Hg3NbF6 (P-31m), r2SCAN structure
functional: r²SCAN
remark: without dispersion, so weakly bound layers or chains may lie too far apart
ρλ along the a axis at constant λ: 16.5 ×10⁻¹⁶ Ω m²
ρ₀λ product along c (constant mean free path approximation): 131000 ×10⁻¹⁶ Ω m²
ρ×λ figure of merit (constant mean free path, from the isotropic average of the conductivity tensor): 24.7 ×10⁻¹⁶ Ω m²

PtMgSr (Pnma), crystal structure from r2SCAN, cell edges b, a, c in order of increasing length
functional: GGA-PBEsol
ρλ along the a axis at constant λ: 25.6 ×10⁻¹⁶ Ω m²
product of bulk resistivity and electron mean free path for current along b, with constant mean free path: 19.1 ×10⁻¹⁶ Ω m²
ρ₀λ product along c (constant mean free path approximation): 26.0 ×10⁻¹⁶ Ω m²
ρ×λ figure of merit (constant mean free path, from the isotropic average of the conductivity tensor): 23.1 ×10⁻¹⁶ Ω m²

Heusler Ni2NbGa (Fm-3m), r2SCAN structure
functional: HSE
remark: the lattice has imaginary phonons at 295 K in one or more functionals
ρ₀λ product (constant mean free path approximation): 13.6 ×10⁻¹⁶ Ω m²

La2NiGa10 (I4/mmm), r2SCAN structure
functional: GGA-PBEsol
ρλ along the a axis at constant λ: 21.8 ×10⁻¹⁶ Ω m²
ρ₀λ product along c (constant mean free path approximation): 54.2 ×10⁻¹⁶ Ω m²
ρ×λ figure of merit (constant mean free path, from the isotropic average of the conductivity tensor): 27.3 ×10⁻¹⁶ Ω m²

ZrP2 (Pnma), r2SCAN structure, axes b < a < c
functional: r²SCAN
ρλ along the a axis at constant λ: 39.0 ×10⁻¹⁶ Ω m²
product of bulk resistivity and electron mean free path for current along b, with constant mean free path: 50.2 ×10⁻¹⁶ Ω m²
ρ₀λ product along c (constant mean free path approximation): 96.0 ×10⁻¹⁶ Ω m²
ρ×λ figure of merit (constant mean free path, from the isotropic average of the conductivity tensor): 53.6 ×10⁻¹⁶ Ω m²

Al5La4Br2 (Cmmm), r²SCAN geometry, c < a < b setting
functional: LAK
ρλ along the a axis at constant λ: 73.2 ×10⁻¹⁶ Ω m²
product of bulk resistivity and electron mean free path for current along b, with constant mean free path: 63.4 ×10⁻¹⁶ Ω m²
ρ₀λ product along c (constant mean free path approximation): 35.6 ×10⁻¹⁶ Ω m²
ρ×λ figure of merit (constant mean free path, from the isotropic average of the conductivity tensor): 52.1 ×10⁻¹⁶ Ω m²

Ru5Nb3B2 (P4/mbm), r2SCAN lattice parameters and atomic positions
functional: r²SCAN
ρλ along the a axis at constant λ: 88.0 ×10⁻¹⁶ Ω m²
ρ₀λ product along c (constant mean free path approximation): 13.9 ×10⁻¹⁶ Ω m²
ρ×λ figure of merit (constant mean free path, from the isotropic average of the conductivity tensor): 31.7 ×10⁻¹⁶ Ω m²

TiGeSb (P4/nmm), r2SCAN structure
functional: r2SCAN with spin–orbit coupling
ρλ along the a axis at constant λ: 13.0 ×10⁻¹⁶ Ω m²
ρ₀λ product along c (constant mean free path approximation): 47.5 ×10⁻¹⁶ Ω m²
ρ×λ figure of merit (constant mean free path, from the isotropic average of the conductivity tensor): 17.1 ×10⁻¹⁶ Ω m²

Ru2CaAs2 (I4/mmm), r2SCAN lattice parameters and atomic positions
functional: LAK
ρλ along the a axis at constant λ: 25.0 ×10⁻¹⁶ Ω m²
ρ₀λ product along c (constant mean free path approximation): 15.5 ×10⁻¹⁶ Ω m²
ρ×λ figure of merit (constant mean free path, from the isotropic average of the conductivity tensor): 20.8 ×10⁻¹⁶ Ω m²

C15 Pt2La (Fd-3m), r2SCAN lattice parameters and atomic positions
functional: r2SCAN with spin–orbit coupling
ρ₀λ product (constant mean free path approximation): 27.2 ×10⁻¹⁶ Ω m²

CaIr3Si7 (R-3c), r2SCAN structure
functional: r2SCAN with spin–orbit coupling
ρλ along the a axis at constant λ: 29.5 ×10⁻¹⁶ Ω m²
ρ₀λ product along c (constant mean free path approximation): 56.7 ×10⁻¹⁶ Ω m²
ρ×λ figure of merit (constant mean free path, from the isotropic average of the conductivity tensor): 35.1 ×10⁻¹⁶ Ω m²

Tl3Ca (Pm-3m), r2SCAN lattice parameters and atomic positions
functional: HSE
ρ₀λ product (constant mean free path approximation): 10.1 ×10⁻¹⁶ Ω m²

Al2Au3Sr (Pnma), r2SCAN-relaxed structure, b < c < a
functional: HSE
ρλ along the a axis at constant λ: 25.5 ×10⁻¹⁶ Ω m²
product of bulk resistivity and electron mean free path for current along b, with constant mean free path: 19.1 ×10⁻¹⁶ Ω m²
ρ₀λ product along c (constant mean free path approximation): 22.8 ×10⁻¹⁶ Ω m²
ρ×λ figure of merit (constant mean free path, from the isotropic average of the conductivity tensor): 22.1 ×10⁻¹⁶ Ω m²

Mn5Si3-type Zr5Si3, r2SCAN lattice parameters and atomic positions
functional: r2SCAN with spin–orbit coupling
ρλ along the a axis at constant λ: 32.4 ×10⁻¹⁶ Ω m²
ρ₀λ product along c (constant mean free path approximation): 18.8 ×10⁻¹⁶ Ω m²
ρ×λ figure of merit (constant mean free path, from the isotropic average of the conductivity tensor): 26.1 ×10⁻¹⁶ Ω m²

Bi9I2 (P21/m), crystal structure from r2SCAN, cell edges b, a, c in order of increasing length
functional: GGA-PBEsol
remark: without dispersion, so weakly bound layers or chains may lie too far apart
ρ×λ figure of merit (constant mean free path, from the isotropic average of the conductivity tensor): 56.3 ×10⁻¹⁶ Ω m²

perovskite PdLaO3, r²SCAN geometry, c < a < b setting
functional: LAK
ρλ along the a axis at constant λ: 13.7 ×10⁻¹⁶ Ω m²
product of bulk resistivity and electron mean free path for current along b, with constant mean free path: 43.8 ×10⁻¹⁶ Ω m²
ρ₀λ product along c (constant mean free path approximation): 15.3 ×10⁻¹⁶ Ω m²
ρ×λ figure of merit (constant mean free path, from the isotropic average of the conductivity tensor): 18.6 ×10⁻¹⁶ Ω m²

IrAl3 (P63/mmc)
functional: HSE
remark: not checked against measurements; the lattice has imaginary phonons at 295 K in one or more functionals
ρλ along the a axis at constant λ: 35.5 ×10⁻¹⁶ Ω m²
ρ₀λ product along c (constant mean free path approximation): 20.9 ×10⁻¹⁶ Ω m²
orientation-averaged ρ₀λ figure of merit in the constant-mean-free-path approximation: 28.8 ×10⁻¹⁶ Ω m²

Rh3Sc (Pm-3m)
functional: HSE
remark: not checked against measurements
ρ₀λ product (constant mean free path approximation): 7.82 ×10⁻¹⁶ Ω m²

W (Im-3m)
functional: TASK
remark: not checked against measurements
ρ₀λ product (constant mean free path approximation): 9.14 ×10⁻¹⁶ Ω m²

In4Rh2Sc5 (Pbam), r²SCAN geometry, c < a < b setting
functional: GGA-PBEsol
ρλ along the a axis at constant λ: 30.5 ×10⁻¹⁶ Ω m²
product of bulk resistivity and electron mean free path for current along b, with constant mean free path: 34.9 ×10⁻¹⁶ Ω m²
ρ₀λ product along c (constant mean free path approximation): 14.4 ×10⁻¹⁶ Ω m²
ρ×λ figure of merit (constant mean free path, from the isotropic average of the conductivity tensor): 23.0 ×10⁻¹⁶ Ω m²

Ni3Sn-type Rh3Mo
functional: GGA-PBEsol
remark: not checked against measurements
ρλ along the a axis at constant λ: 9.55 ×10⁻¹⁶ Ω m²
ρ₀λ product along c (constant mean free path approximation): 7.72 ×10⁻¹⁶ Ω m²
orientation-averaged ρ₀λ figure of merit in the constant-mean-free-path approximation: 8.85 ×10⁻¹⁶ Ω m²

In2PtLi (Fm-3m), r2SCAN lattice parameters and atomic positions
functional: r²SCAN
ρ₀λ product (constant mean free path approximation): 11.9 ×10⁻¹⁶ Ω m²

SnIrLu (P-62m), r2SCAN lattice parameters and atomic positions
functional: r2SCAN with spin–orbit coupling
ρλ along the a axis at constant λ: 28.9 ×10⁻¹⁶ Ω m²
ρ₀λ product along c (constant mean free path approximation): 11.8 ×10⁻¹⁶ Ω m²
ρ×λ figure of merit (constant mean free path, from the isotropic average of the conductivity tensor): 19.5 ×10⁻¹⁶ Ω m²

Chevrel-phase Mo6NaSe8, r2SCAN lattice parameters and atomic positions
functional: r²SCAN
ρλ along the a axis at constant λ: 41.2 ×10⁻¹⁶ Ω m²
ρ₀λ product along c (constant mean free path approximation): 69.1 ×10⁻¹⁶ Ω m²
ρ×λ figure of merit (constant mean free path, from the isotropic average of the conductivity tensor): 47.6 ×10⁻¹⁶ Ω m²